crystal  symmetry  functional  result  experiment
Zr4CO  Pnc2, #30  DFT (r2SCAN)  bulk modulus 161 GPa  -
CuTa2O6  Imm2  r2SCAN+U  theoretical minimum vertical gap between the valence and conduction bands 1.98 eV; theoretical band gap in the presence of spin-orbit coupling 1.95 eV  CuTa2O6 (phase not stated): band gap 2.4 eV
Ba2PdIn2  C2/m  DFT (r2SCAN)  real part of the dielectric constant at a wavelength of 633 nm -3.8; imaginary part of the relative permittivity at 633 nm 11  -
Pa2O2Se2S  R-3m  r2SCAN+rVV10  effective mass of electrons 1.10 m0  -
Cs2LiAu3F12  R-3  r2SCAN shifted to the HSE06 gap  direct absorption edge (α = 1 μm⁻¹) 4.69 eV; theoretical absorption onset relative to the band gap 0.10 eV; direct absorption edge (α = 10 μm⁻¹) 6.59 eV; α_dir(589 nm) 0.00 per μm; maximum theoretical PV efficiency for a 0.5-micrometer-thick absorber (direct absorption only) 0.0 %  -
FeReBr7  Pc, #7  r2SCAN+U+rVV10  Fe–Br nearest-neighbor distance 2.32 Å; Re–Br nearest-neighbor distance 2.42 Å  -
LiPr2AgO2Se2  P-4m2  DFT (r2SCAN)  volume 19.3 A^3/atom  -
Ag2InSiTe4  Fmm2, #42  r2SCAN+rVV10  real part of the dielectric constant at a wavelength of 633 nm 7.6; imaginary part of the relative permittivity at 633 nm 3.8  -